Computed values

formula; case; functional; remark; result
CH3NH2* → CH3* + NH2* on Ru(10-15); -; RPBE//rev-vdW-DF2; not checked against measurements; reaction energy (each species adsorbed separately) -0.87 eV
surface reaction Mo(C6H6)2_ads → Mo(C6H6)_ads + C6H6_ads on tetragonal MoSi2(112), Si termination; -; rev-vdW-DF2; this method puts whole depositions too far uphill; reaction energy (each species adsorbed separately) -3.19 eV
the reaction CH3F* → CH3* + F* on Ni/Si-terminated NiSi(111); -; optB88-vdW//rev-vdW-DF2; not checked against measurements; reaction energy (each species adsorbed separately) -3.11 eV
the reaction W(CH3)2* + O* → W(CH2)(CH3)* + OH* on W(110); -; r2SCAN+rVV10//rev-vdW-DF2; this method puts whole depositions too far uphill; reaction energy (each species adsorbed separately) 1.09 eV
the reaction Al(CH3)* + H* → Al* + CH4* on Al/Ni-terminated NiAl(110); -; RPBE//rev-vdW-DF2; this method puts whole depositions too far uphill; reaction energy (each species adsorbed separately) 0.60 eV
loss of one O atom from adsorbed MoOF2 to the Mo(110) surface, leaving MoF2* and O*; -; optB88-vdW//rev-vdW-DF2; this method puts whole depositions too far uphill; reaction energy (each species adsorbed separately) -0.73 eV
loss of one Cl atom from adsorbed IrCl2 to the Ir(111) surface, leaving IrCl* and Cl*; -; optB88-vdW//rev-vdW-DF2; "this method puts whole depositions too far uphill; a bond is so stretched that an adsorbate may be little more than its pieces"; reaction energy (each species adsorbed separately) -0.16 eV
hydroxylated monoclinic ZrO2(-111), with 4.5 bridging OH per nm²; "reaction O-H* + Zr(NMe2)4 → O-Zr(NMe2)3* + HNMe2 (Zr(NMe2)4 = tetrakis(dimethylamido)zirconium) at a full inhibitor layer of (dimethylamino)trimethylsilane (bound by SiMe3(NMe2) + H* → SiC3H9* + C2H7N; 3.0 per nm²), less one molecule per cell,, 1.33 nm² cell"; r2SCAN+rVV10; not checked against measurements; "reaction energy (from the separated reactants to the adsorbed products) -1.80 eV; reaction energy (from the separated reactants to the separated products) -1.02 eV"